Task: estimate the r²SCAN+rVV10 result for P42/nmc ZrO2 containing 3.12% uncompensated V_O per O site (Zr32O62 cell at its equilibrium lattice parameters).
Answer: mean Bader charge of Zr 2.62 e and mean Bader charge of O -1.35 e

Task: estimate the RPBE result for the silicon monovacancy on the mixed hafnium–silicon termination of FeB-type HfSi(001) (ideal bulk truncation, energetically most favorable termination) (remark: not checked against measurements; this ideal face wouldn't be stable in equilibrium).
Answer: effective formation energy (against the bulk, stoichiometric crystal at 300 °C) 1.48 eV

Task: estimate the ωB97M-V//ωB97X-D3(BJ) result for the gas-phase reaction e + GeFBr3 → GeBr3 + F⁺ + 2e (remark: not checked against measurements).
Answer: thermochemical threshold energy at 0 K 22.35 eV

Task: estimate the HISS result for a Si dangling bond (backed by three N) near the interface of SiO2 on Si3N4 (2.0 Å into the amorphous Si3N4 from interface 1) (remark: one site in one model; the same calculation in HSE06 missed its lab check).
Answer: transition level above valence band of amorphous Si3N4 (+1/0) 1.52 eV and transition level above valence band of amorphous Si3N4 (0/-1) 3.42 eV

Task: estimate the LAK ΔSCF on r²SCAN geometries result for an O atom (of a hydroxyl; neighbours Zn at 2.04 Å (which has 4 O), In at 2.20 Å (6 O), Zn at 2.25 Å (4 O); H at 0.965 Å; 0.97 Å from the defect) at interstitial H (charge +1; as a hydroxyl; nearest metals Zn at 2.6 Å, In at 2.7 Å, Zn at 2.8 Å, In at 2.9 Å and In at 3.2 Å) in non-crystalline In-Zn oxide of metal composition In:Zn = 5:1 (remark: a learned potential made the glass; without the cell's charged background, about 0.2 eV higher per unit of positive charge).
Answer: core-level O 1s binding-energy shift (relative to its element's mean in the defect-free film) 2.39 eV

Task: estimate the LDA on r²SCAN geometries result for the antiphase boundary on (110) in NiAl (Pm-3m) (with a shift of 1/2[1-11], after sliding sideways from the ideal structure, under 3% compressive strain along the plane's normal, counting the work against that constant stress) (remark: the same calculation in r2SCAN missed its lab check).
Answer: fault energy 636 mJ/m²

Task: estimate the B2GP-PLYP-D3(BJ)//ωB97X-D3(BJ) result for gaseous CoF3 (name: cobalt trifluoride) (remark: not checked against measurements; an electronic state is unsure).
Answer: adiabatic electron affinity 3.96 eV and anion vertical detachment energy 4.60 eV

Q: What does r²SCAN+rVV10 give for AlN (wurtzite), Li content 12.5% and Ta content 12.5% of cation sites (cell and ions relaxed to zero stress, one Al36Li6Ta6N48 SQS cell, single ferroelectric domain) (remark: not checked against measurements; the gap is narrow, which makes responses unsure)?
A: The piezoelectric constant e33 is 1.97 C/m², the piezoelectric constant e31 is -0.70 C/m², the piezoelectric constant e15 is -0.22 C/m² and the piezoelectric constant e31,f of a clamped film is -1.78 C/m².

Q: What does transition-state theory on ωB97M-V//r²SCAN+rVV10 give for the reaction [C2H3O2]* + Hf(MeCp)2Me2 → Me* + [C2H3O2]Hf(MeCp)2Me (Hf(MeCp)2Me2 = dimethylbis(methylcyclopentadienyl)hafnium) at a full inhibitor layer of acetic acid (bound by AcOH + NH2* → C2H3O2* + NH3; 4.3 per nm²) on NH2/NH-terminated amorphous Si3N4 (4.3 NH2/nm², 4.3 NH/nm²) (10 Pa gas pressure, 1.16 nm² cell) (remark: not checked against measurements; an unconfirmed saddle; its edge-sharing tetrahedra may be unusually reactive; one patch of a glass that a learned potential made; the slab has a lower form; with estimated vibrations)?
A: The Arrhenius activation energy of the reaction from the adsorbed state (250 °C) is 2.41 eV, the log10 of the rate constant of the reaction from the adsorbed state in s⁻¹ (250 °C) is -12.0, the log10 of the reverse rate constant in s⁻¹ (250 °C) is -16.4 and the log10 of the reaction probability per collision (250 °C) is -21.1.

Q: What does optB88-vdW//r²SCAN+rVV10 give for the reaction O-H* + HfCp(NMe2)3 → O-Hf(C5H5)(NMe2)2* + HNMe2 (HfCp(NMe2)3 = (cyclopentadienyl)tris(dimethylamido)hafnium) at a full inhibitor layer of 1,2,4-triazole (bound by triazole + OH* → C2H2N3* + H2O; 3.4 per nm²), less one molecule per cell, on amorphous SiO2 with 4.1 OH per nm² (1.45 nm² cell) (remark: not checked against measurements; one patch of a glass that a learned potential made; the slab has a lower form)?
A: The reaction energy (from the separated reactants to the adsorbed products) is -2.04 eV and the reaction energy (from the separated reactants to the separated products) is -0.96 eV.

Q: What does ωB97M-V//PBE0-D3(BJ) give for gaseous AuMe3(NMe3)?
A: The ground-state spin multiplicity is 1.

Task: estimate the r2SCAN meta-GGA result for Se on O's site in InGaZnO4 (P2/m) (with its cations ordered, on the O site with 1 Ga + 3 In neighbours at a mean 2.15 Å, net spin 0 μB at charge +6 and 1 μB at charge +5, in a metastable form at charge +6) (remark: it has rearranged away from the named sites; the same atoms are lower as another defect; one charge is never the lowest (negative U); an unsure charge correction; one charge would lose its carrier to a band; this method missed its lab check).
Answer: transition level above valence band (+6/+5) -0.30 eV and transition level below conduction band (+6/+5) 2.09 eV

Q: What does RPBE give for intact Ge–Ge bond close to the GeO2/Ge(001) interface (1.1 Å into the Ge from interface 1, total charge 0, reaction: Ge-Ge + HF → Ge-F + H-Ge) (remark: one path at one site in one model; more than one step, with one saddle converged; not checked against measurements)?
A: The energy of the transition state relative to the neutral site alone and HF in the gas is 2.75 eV.

Task: estimate the r²SCAN+rVV10 result for a free-standing (011) film of 8 cation layers cut from polar orthorhombic (Pca21) Hf0.5Zr0.5O2 (polar axis c, Hf and Zr in alternate planes, 1×2 cell, with 1 × (OH⁻ added on the positive face and H⁺ added on the negative face) per 75 Å² cell) (remark: not checked against measurements).
Answer: spacing between cation layers 7 and 8 (counted from the polarization's positive face) 1.529 Å

Task: estimate the r²SCAN molecular dynamics result for the recoil ejection of Cl from the surface of 2×1 reconstructed (100) face of silicon with one OH and one hydrogen per dimer in a same-side arrangement along the row, after 1.7 OH groups per square nanometer are swapped for chlorine (Cl atom 0.10 Å below the topmost atom, with 1 Cl-Si bond to the surface, recoil along the outward surface normal, 1.18 nm² cell, 0 K) (remark: not checked against measurements).
Answer: outward kinetic energy left to the Cl once it has escaped (estimated after a recoil of 5.115 eV) 0.28 eV and outward kinetic energy left to the Cl once it has escaped (estimated after a recoil of 6.158 eV) 1.41 eV

Q: What does DFT (PBEsol) give for an Cu adatom at a close-packed step on Cu(100) with Mn at alternate step-edge sites (remark: the same calculation in r2SCAN+rVV10 missed its lab check on barriers; the added element's arrangement is assumed)?
A: The hopping barrier on the upper terrace is 0.643 eV, the hopping barrier along the step's foot is 0.412 eV, the barrier for descending the step by a hop, from its upper edge is 0.827 eV, the Ehrlich-Schwoebel barrier by a hop (descent saddle less terrace saddle) is 0.189 eV, the barrier for descending the step by exchange, from its upper edge is 0.501 eV and the Ehrlich-Schwoebel barrier by exchange (descent saddle less terrace saddle) is -0.137 eV.